First-principles data

DD-PBE0 on HSE06 geometries run on wurtzite AlN [P63mc], Hf-Zr pair (Hf(Al)–Zr(Al)), charge 0, spin 1, about Cs symmetry, nucleus: Al with 4 N at 1.86 to 1.90 Å, 3.2 Å from the atom with the most spin, mean of 2 alike (remark: the ground state is unsure; the sign means little, as η is near 1) finished: ²⁷Al quadrupolar coupling constant = 2.38 MHz